Crystal; Theory; Remark; Result
decomposition of adsorbed RuO(C₂H₅)F₃ to adsorbed RuOF₃ and adsorbed C₂H₅ on the Ru(0001) surface; harmonic transition-state theory on r2SCAN+rVV10//rev-vdW-DF2; "the same calculation in rev-vdW-DF2 missed its lab check on barriers; further bonds break past the saddle"; "decadic logarithm of the forward rate coefficient in s⁻¹ at 200 °C 6.9; decadic logarithm of the forward rate coefficient in s⁻¹ at 300 °C 8.0; decadic logarithm of the forward rate coefficient in s⁻¹ at 400 °C 8.8; log10(k_rev/s⁻¹) at 300 °C, per site at unit coverages 5.7"
the reaction CHCCHCHCHO* + O* → CHCCHCHCO* + OH* on Mo(110); harmonic transition-state theory on optB88-vdW//rev-vdW-DF2; the same calculation in rev-vdW-DF2 missed its lab check on barriers; "base-10 logarithm of the per-site forward rate constant in s⁻¹ at 200 °C and unit coverages -1.5; base-10 logarithm of the per-site forward rate constant in s⁻¹ at 300 °C and unit coverages 1.1; base-10 logarithm of the per-site forward rate constant in s⁻¹ at 400 °C and unit coverages 2.9; log10(k_rev/s⁻¹) at 300 °C, per site at unit coverages 5.3"